HSE06 on r2SCAN geometries run on InGaZnO4 (amorphous, low density, 5.53 g/cm³), O atom (bonded to 1 In and 2 Ga; to 1 In, 2 Ga and 1 Zn without the defect; 2.85 Å from the defect) at an O vacancy (charge +2; the missing O was bonded to 2 In and 2 Ga; nearest metals In at 2.3 Å, Ga at 2.5 Å, In at 2.6 Å, Ga at 3.0 Å and Ga at 3.3 Å) (remark: such values missed their lab check; a learned potential made the glass) finished: nuclear quadrupole coupling constant C_Q of ¹⁷O = 5.78 MHz